Computed values

Crystal, Case, Method, Remark, ¹⁷O C_Q [MHz]
amorphous InGaZnO4 with a low mass density of 5.53 g cm⁻³, "O atom (bonded to 2 In and 1 Zn; to 2 In and 2 Zn without the defect; 2.99 Å from the defect) at an O vacancy (charge +2; the missing O was bonded to 1 In and 2 Ga; nearest metals In at 2.3 Å, Ga at 2.5 Å, Zn at 2.9 Å, Ga at 3.1 Å and Ga at 3.5 Å)", HSE06 on r2SCAN geometries, such values missed their lab check; a learned potential made the glass, -5.50